{"compound": "Fe4Pt4Ni", "space_group": "I4/mmm, tetragonal", "system": "(100) facet, 16.1 Å slab", "method": "r2SCAN meta-GGA", "surface energy [J m-2]": 2.28}
{"compound": "2H-CuAlO2", "space_group": "P63/mmc, hexagonal", "system": "point defect Zr_{Cu}, 1/8 substitution", "method": "r2SCAN meta-GGA", "lattice parameter a [angstrom]": 2.846, "c [angstrom]": 11.58, "⟨d_NN⟩ (dopant site, 2-fold coordination) [angstrom]": 2.046, "ΔV_atom/V_atom [%]": 2.631}
{"compound": "WMo10", "space_group": "C2/m, monoclinic", "system": "(100) facet, 9.5 Å slab", "method": "DFT (PBEsol)", "surface energy [J m-2]": 3.37}
{"compound": "In3AsSb2", "space_group": "P-4m2", "system": "Mg substituting for In (site 3 of 4), 1 in 12", "method": "r2SCAN meta-GGA", "lattice parameter a [angstrom]": 4.504, "c [angstrom]": 19.35, "⟨d_NN⟩ (dopant site, 4-fold coordination) [angstrom]": 2.733, "ΔV_atom/V_atom [%]": -0.744}
{"compound": "Ag2Ga2STe3", "space_group": "C2", "system": "As substituting for Te (site 1 of 2), 1 in 12", "method": "DFT-LDA", "remark": "doubtful: the moment doesn't fit the electron count, so bands are partly filled on this k-mesh", "total spin magnetic moment of the cell [μB]": 0.889, "largest local spin magnetic moment μ_spin [μB]": 0.375}
{"compound": "Cd6HgSeTe6", "space_group": "R3m, rhombohedral", "method": "HSE06 hybrid DFT", "calculated largest eigenvalue gap in the neighborhood of the Fermi level [eV]": 0.879, "calculated ε(lowest unoccupied) − ε(highest occupied) [eV]": 0.879}
{"compound": "cubic Y2O3", "space_group": "Ia-3", "system": "W substituting for Y (site 2 of 2), 1 in 16", "method": "PBEsol+SOC", "remark": "doubtful: differences from other cells or methods may come from unequal k-meshes, smearings or other settings", "largest local spin magnetic moment μ_spin [μB]": 1.904}
{"compound": "InSb", "space_group": "P3m1, trigonal", "system": "point defect S_{Sb}, 1/18 substitution", "method": "SevenNet-0 (machine-learned potential)", "substitution energy E_sub [eV]": -0.65}